DFT results

- Zr2As3Se (P4mm): r2SCAN ρ 6.89 g cm⁻³, energy above the convex hull of competing phases 37 meV per atom, total density of states (TDOS) at EF 0.20 per eV per atom